Simulation summary

amorphous In-Ga-Zn oxide (In:Ga:Zn = 10:1:1), O atom (bonded to 3 In and 1 Zn at 2.08 to 2.21 Å), defect-free, quenched sample 4 by LAK on r²SCAN geometries (remark: such values missed their lab check; a learned potential made the glass) -> ¹⁷O C_Q 2.54 MHz
amorphous In-Zn oxide (In:Zn = 1:3), O atom (bonded to 1 In and 3 Zn; to 1 In and 4 Zn without the defect; 3.30 Å from the defect) at an O vacancy holding two H (charge +2; as one H on metal and a hydroxyl; the missing O was bonded to 1 In and 3 Zn; nearest metals Zn at 1.9 Å, Zn at 1.9 Å, In at 2.4 Å, Zn at 2.5 Å and Zn at 3.0 Å) by DFT (r2SCAN) (remark: such values missed their lab check; a learned potential made the glass) -> ¹⁷O C_Q 2.15 MHz, quadrupole asymmetry parameter η 0.73
In-Ga-Zn oxide (amorphous, 2:2:1 metal atomic ratio), O atom (bonded to 1 In, 1 Ga and 2 Zn at 1.91 to 2.14 Å), non-defective cell, melt-quench realization 1 by LAK on r²SCAN geometries (remark: such values missed their lab check; a learned potential made the glass) -> ¹⁷O C_Q 1.75 MHz
amorphous InGaZnO4 with a low mass density of 5.24 g cm⁻³, O atom (bonded to 2 Ga and 1 Zn; 2.50 Å from the defect) at interstitial H (charge -1; as H on metal; nearest metals Ga at 1.6 Å, Zn at 1.8 Å, Ga at 3.0 Å, Zn at 3.2 Å and Ga at 3.3 Å) by DFT (r2SCAN) (remark: such values missed their lab check; a learned potential made the glass; usually not the lowest form at this charge) -> ¹⁷O C_Q 4.63 MHz, quadrupole asymmetry parameter η 0.63
amorphous In-Zn oxide (In:Zn = 1:1), O atom (bonded to 4 Zn; 3.24 Å from the defect) at interstitial H (charge +1; as a hydroxyl; nearest metals Zn at 2.3 Å, Zn at 2.5 Å, In at 2.6 Å, Zn at 2.9 Å and In at 2.9 Å) by DFT (r2SCAN) (remark: such values missed their lab check; a learned potential made the glass; the sign means little, as η is near 1) -> ¹⁷O C_Q 1.96 MHz, quadrupole asymmetry parameter η 0.93
amorphous In-Zn oxide (In:Zn = 2:1), O atom (bonded to 3 In; 2.35 Å from the defect) at interstitial H (charge -1; as a hydroxyl; nearest metals Zn at 2.3 Å, Zn at 2.5 Å, In at 2.7 Å, In at 2.9 Å and In at 2.9 Å) by HSE06 on r²SCAN geometries (remark: such values missed their lab check; a learned potential made the glass; it may ionize in a larger cell; metals trap two of the electrons, and in HSE06 such forms are almost never as stable as charge +1; includes a lasting rearrangement of the glass) -> ¹⁷O C_Q 3.43 MHz
In-Ga-Zn oxide (amorphous, 2:1:1 metal atomic ratio), O atom (bonded to 2 In and 1 Zn; 2.95 Å from the defect) at an O vacancy holding one H (charge +1; as H on metal; the missing O was bonded to 3 In and 1 Zn; nearest metals In at 1.9 Å, In at 2.2 Å, In at 2.3 Å, Ga at 3.5 Å and Zn at 3.5 Å) by DFT (r2SCAN) (remark: such values missed their lab check; a learned potential made the glass; includes a lasting rearrangement of the glass) -> ¹⁷O C_Q 2.92 MHz, quadrupole asymmetry parameter η 0.64
In-Ga-Zn oxide (amorphous, 3:1:2 metal atomic ratio), O atom (of a hydroxyl; neighbours Zn at 2.01 Å (which has 4 O), Ga at 2.04 Å (5 O), Zn at 2.23 Å (5 O); H at 0.987 Å; 0.99 Å from the defect) at interstitial H (charge +1; as a hydroxyl; nearest metals In at 2.5 Å, Zn at 2.5 Å, Zn at 2.5 Å, Ga at 2.7 Å and Ga at 3.0 Å) by LAK on r²SCAN geometries (remark: such values missed their lab check; a learned potential made the glass) -> ¹⁷O C_Q -5.09 MHz, quadrupole asymmetry parameter η 0.59
amorphous indium-zinc oxide (1:2 In:Zn), O atom (bonded to 1 In and 3 Zn at 1.92 to 2.18 Å), non-defective cell, melt-quench realization 1 by r²SCAN with semicore states (remark: such values missed their lab check; a learned potential made the glass) -> ¹⁷O C_Q -2.66 MHz
amorphous Ga-Zn oxide (Ga:Zn = 2:1), O atom (bonded to 3 Ga at 1.85 to 1.95 Å), defect-free, quenched sample 1 by LAK on r²SCAN geometries (remark: such values missed their lab check; a learned potential made the glass) -> ¹⁷O C_Q 6.11 MHz
amorphous In-Ga-Zn oxide (In:Ga:Zn = 3:2:1), O atom (bonded to 1 In, 1 Ga and 1 Zn; 3.63 Å from the defect) at an O vacancy holding one H (charge -1; as H on metal; the missing O was bonded to 2 In and 1 Zn; nearest metals In at 2.0 Å, Zn at 2.3 Å, In at 2.5 Å, Ga at 2.8 Å and Ga at 3.4 Å) by LAK on r²SCAN geometries (remark: such values missed their lab check; a learned potential made the glass; it may ionize in a larger cell; metals trap two of the electrons, and in HSE06 such forms are almost never as stable as charge +1; the sign means little, as η is near 1) -> ¹⁷O C_Q 3.12 MHz
In-Ga-Zn oxide (amorphous, 1:1:2 metal atomic ratio), O atom (bonded to 1 In, 1 Ga and 2 Zn at 1.93 to 2.19 Å), non-defective cell, melt-quench realization 3 by r²SCAN with semicore states (remark: such values missed their lab check; a learned potential made the glass) -> ¹⁷O C_Q 2.45 MHz